Calculated properties

At the RPBE ΔSCF on r2SCAN+rVV10 geometries level, a surface Ir atom (bonded to 9 Ir, and to 2 C of the adsorbate; 0.1 Å above the adsorbate-free surface's top heavy atom; one of 2 alike) beside intact adsorbed aniline on pristine Ir(111) (coverage 0.98 × 10¹⁴ cm⁻²) (remark: its lab check passed, but had no case like this) shows a core-level Ir 4f7/2 binding energy (from the Fermi level, calibrated to one measured line) of 60.66 eV and a core-level Ir 4f7/2 binding-energy shift (relative to the substrate's own line) of -0.15 eV. At the DFT (r2SCAN) level, an O atom (neighbours Ga at 1.79 Å (which has 4 O), In at 2.10 Å (5 O), In at 2.21 Å (5 O); 2.0 Å from the defect) at an O vacancy holding one H (charge -1; as H on metal; the missing O was bonded to 1 In, 1 Ga and 1 Zn; nearest metals Ga at 1.8 Å, Zn at 2.1 Å, In at 2.3 Å, Zn at 2.9 Å and Zn at 3.2 Å) in low-density amorphous InGaZnO4 (5.24 g/cm³) (remark: not checked against measurements; a learned potential made the glass; it may ionize in a larger cell; metals trap two of the electrons, and in HSE06 such forms are almost never as stable as charge +1; without the cell's charged background, about 0.2 eV higher per unit of positive charge; with the core hole its sign may differ) shows an initial-state O 1s binding-energy shift (relative to its element's mean in the defect-free film) of -0.14 eV and an initial-state O 1s binding-energy shift (relative to the same atom without the defect) of -0.81 eV. At the r2SCAN on HSE06 geometries level, As on Hf's site in monoclinic HfO2 (P21/c) (charge -2, spin 1/2, about C1 symmetry, nucleus: O with 3 Hf at 2.04 to 2.14 Å, 3.31 Å from the atom with the most spin) (remark: this charge is never the stable one; in a test radical the isotropic part was over 25% off the all-electron value) shows an isotropic ¹⁷O hyperfine coupling a of -15.1 MHz and an axial ¹⁷O hyperfine coupling b (A∥ = a + 2b) of -3.38 MHz. According to rev-vdW-DF2 with HSE06 band edges, interstitial Zn in wurtzite BeO (P63mc) (with the pure elements as reservoirs) (remark: a lower state may be missing; the guest may have taken a host atom's site; not checked against measurements) has a formation energy with Fermi level in mid gap of 8.87 eV and a most stable charge with Fermi level in mid gap of 2 e. At the PBEsol on r2SCAN+rVV10 geometries level, Be-alloyed rock-salt MgO containing 2 Be in place of Mg per 16 formula units (one quasi-random cell, (001) film clamped to the lattice of TiN, space group P1, pseudocubic axes a ≤ b) (remark: not checked against measurements) shows a mean Born effective charge of O along a of -1.97 e, a mean Born effective charge of O along b of -1.97 e and a mean Born effective charge of O along c of -1.95 e. At the HISS level, substitutional Te on the O site in m-zirconia (O site in a shell of 3 Zr, mean radius 2.09 Å, charge states +3 and +2 with net moments of 1 μB and 0 μB respectively, the +3 state being metastable) (remark: it has rearranged away from the named sites; one charge is never the lowest (negative U); such values missed their lab check) shows a relaxation energy (charge +3, from the geometry of charge +2) of 0.97 eV, a Huang Rhys factor (charge +3, from the geometry of charge +2) of 24, an effective phonon energy (charge +3, along the +3/+2 configuration coordinate) of 33 meV, a relaxation energy (charge +2, from the geometry of charge +3) of 1.08 eV, a Huang Rhys factor (charge +2, from the geometry of charge +3) of 27 and an effective phonon energy (charge +2, along the +3/+2 configuration coordinate) of 35 meV. According to r2SCAN+rVV10, the etch step (*N)SiF3 + HCOOH(g) → *NH + SiF3(OCHO)(g) (HCOOH breaking the last Si-N back bond; once the site has reacted with 2 HF) on β-Si3N4(0001) with 6.0 NH2 and 6.0 NH per nm² (1.50 nm² cell) (remark: not checked against measurements) has an adsorption energy before reaction (negative if bound) of -0.76 eV, a reaction energy (from the separated reactants to the separated products) of -0.06 eV, a reaction energy (from the separated reactants to the adsorbed products, before desorption) of -0.71 eV and a desorption energy of the gaseous product of 0.64 eV. At the LAK on r2SCAN geometries level, a Ga atom (bonded to 4 O; 3.82 Å from the defect) at an O vacancy holding two H (charge +2; as one H on metal and a hydroxyl; the missing O was bonded to 2 Ga and 1 Zn; nearest metals Ga at 1.4 Å, Zn at 1.9 Å, Ga at 2.3 Å, Zn at 3.6 Å and Zn at 3.6 Å) in amorphous Ga-Zn oxide (Ga:Zn = 1:5) (remark: such values missed their lab check; a learned potential made the glass; includes a lasting rearrangement of the glass) shows a quadrupole coupling C_Q of ⁷¹Ga of 15.8 MHz. At the ωB97M-V//PBE0-D3(BJ) level, the gas-phase reaction SiF3(NHiPr) → SiF3 + NHiPr (remark: not checked against measurements) shows a bond dissociation enthalpy at 298 K of 478.9 kJ/mol, a Gibbs energy of reaction at 298 K and 1 bar of 425 kJ/mol, a Gibbs energy of reaction at 500 K and 1 bar of 386 kJ/mol and a Gibbs energy of reaction at 700 K and 1 bar of 347 kJ/mol. According to transition-state theory on r2SCAN+rVV10, the reaction O-H* + MoCl5 → O-MoCl4* + HCl at a full inhibitor layer of 3-hexyne (bound by hexyne + H* → C6H11*; 2.7 per nm²) on amorphous TiO2 film surface with an areal OH density of 4.1/nm² (1.46 nm² slab cell, gas phase at 10 Pa) (remark: not checked against measurements; from a constrained structure, not a true saddle; one patch of a glass that a learned potential made; with estimated vibrations) has a log10 of the net rate per site in s⁻¹, ignoring competing reactions (250 °C) of 1.3, a log10 of the net rate per site in s⁻¹, ignoring competing reactions (400 °C) of 0.7 and a log10 of the net rate per site in s⁻¹, ignoring competing reactions (550 °C) of 0.3. According to r2SCAN on r2SCAN+rVV10 geometries, reacted AlMe3 (split into C2H6Al (on F and O) and CH3 (on Si)) on amorphous SiO2 bearing 4.1 fluorine atoms per square nanometer (coverage 0.69 × 10¹⁴ cm⁻²) (remark: one small patch, and a learned potential made the glass; the surface is metastable, as it has a lower form; other products may be lower) has a shift of the vacuum level by the adsorbate (relative to the adsorbate-free surface) of -0.49 eV. At the r2SCAN+rVV10//rev-vdW-DF2 level, the reaction of adsorbed Al(CH3)2 with adsorbed MoOCl4 to form adsorbed Al(CH3)2Cl and MoOCl3 on Mo(110) (remark: this method puts whole depositions too far uphill) shows a reaction energy (each species adsorbed separately) of -0.69 eV.